We ran rMS-RPBEl on the point defect N_{S} in ordered KLiS0.5Se0.5 (space group P4mm, #99) (sublattice concentration 1/4) (remark: doubtful: it includes the strain energy of another functional's geometry) and found that its substitution energy is 5.1 eV.
When the point defect Li_{Zn} in Cu6Zn (space group R-3, #148) (sublattice concentration 1/4) is calculated with PBEsol, the substitution energy is 0.2 eV.
We ran PBEsol on the point defect Sn_{Ga} in SrZn3Ga (space group I4mm, #107) (sublattice concentration 1/5) and found that its substitution energy is -0.2 eV.
We ran optB88-vdW on the point defect I_{S} in HfSnS2Te2 (space group P-3m1, #164) (sublattice concentration 1/8) (remark: doubtful: it includes the strain energy of another functional's geometry) and found that its substitution energy is 0.2 eV.